Within rev-vdW-DF2, cyclo[CCCH$_2$CH$_2$CCCH$_2$CH]* on Ru(0001) (remark: this method missed its lab check) is found to have an E$_f$ (vs. CH$_4$(g), H$_2$(g)) of 7.07 eV.